Beryllium on the aluminum site in Al3 N4 Y1 (space group Cm) (atomically ordered alloy, substitution at the 2a Wyckoff site, 4 neighbouring N atoms, average site–N distance 1.92 Å) was studied in HSE06 (remark: this charge state isn't settled), where its nearest-neighbor Be-N distance (charge state +3) equals 1.63 Å, its beryllium displacement from the lattice site in the +3 charge state equals 0.44 Å, its nearest-neighbor Be-N distance (charge state +2) equals 1.65 Å, its beryllium displacement from the lattice site in the +2 charge state equals 0.36 Å, its nearest-neighbor Be-N distance (charge state 0) equals 1.65 Å and its beryllium displacement from the lattice site in the 0 charge state equals 1.04 Å.